BaCaZn2Ge2 (#164)
functional: HSE06 hybrid DFT
lowest optical phonon at the zone centre (negative if imaginary): 67.18 cm⁻¹